DFT (PBEsol) gives BeCdSeTe in Pmm2 (+1.5% biaxial strain in the (100) plane, other dimensions held) (remark: without LO-TO splitting) a highest optical phonon frequency at Γ of 450 1/cm.
PET-OMat-S+D3(BJ) (machine-learned potential) predicts that LiTaSe₂ in P6̄m2 (remark: without LO-TO splitting) has a highest optical phonon frequency at Γ of 270 1/cm.
PET-OMAD-S (machine-learned potential) gives Ag2ScGaSSe3 in P1 (remark: without LO-TO splitting) a highest optical phonon frequency at Γ of 346 1/cm.
PET-OMAD-S (machine-learned potential) predicts that Be₅Se₂Te₃ in I4̄m2 (remark: without LO-TO splitting) has a highest optical phonon frequency at Γ of 565 1/cm.
hybrid DFT (HSE06) predicts that Pt₂Si in I4/mmm (uniaxially strained by +2% along [001]) (remark: without LO-TO splitting) has a highest optical phonon frequency at Γ of 327 1/cm.
PET-OMAD-S (machine-learned potential) predicts that ZrPd₂Zn in P6₃/mmc (remark: without LO-TO splitting) has a highest optical phonon frequency at Γ of 220 1/cm.
DFT (PBEsol) gives SrAgBi in P6₃/mmc (remark: without LO-TO splitting) a highest optical phonon frequency at Γ of 139 1/cm.
DFT (PBEsol) gives MoRuIrO6 in P3m1 (+1% biaxial strain in the (0001) plane) (remark: without LO-TO splitting) a highest optical phonon frequency at Γ of 599 1/cm.
MEAM (force field) predicts that L12 PtCu₃ (biaxial ε_∥ = -1.2%, (001) plane) (remark: without LO-TO splitting) has a highest optical phonon frequency at Γ of 207 1/cm.
DFT (PBEsol) gives Mg₂Cd₃S₂Se₃ in R3m (cell parameters taken from Mg₂Zn₃S₂Se₃) (remark: without LO-TO splitting) a highest optical phonon frequency at Γ of 423 1/cm.
DFT (r2SCAN) predicts that CSi₅ in C2/m (remark: without LO-TO splitting) has a highest optical phonon frequency at Γ of 748 1/cm.
DFT (r2SCAN) predicts that Hf₃ZrO₈ in P2/m (remark: without LO-TO splitting) has a highest optical phonon frequency at Γ of 796 1/cm.
MACE-MPA-0 (machine-learned potential) predicts that MgZnCdS₃ in P1 (remark: without LO-TO splitting) has a highest optical phonon frequency at Γ of 324 1/cm.
r2SCAN+rVV10 predicts that Zn₂MnI₆ in P3̄1m (remark: without LO-TO splitting) has a highest optical phonon frequency at Γ of 172 1/cm.
DFT (LDA) gives Ag2Ga2STe3 in C2 (at 1.5 GPa) (remark: without LO-TO splitting) a highest optical phonon frequency at Γ of 334 1/cm.
SevenNet-0 (machine-learned potential) gives LaIrAl3 in I4mm (remark: doubtful: it relaxed to a cell whose proportions differ from the given one's by over 8%; without LO-TO splitting) a highest optical phonon frequency at Γ of 317 1/cm.